WC run on As5Cu3La3Mg3P (P31m) (remark: doubtful: it includes the strain energy of another functional's geometry) finished: energy of mixing ΔE_mix (reference states: MgLaCuP2 and MgLaCuAs2, both in space group P3m1) = 5.764 meV per atom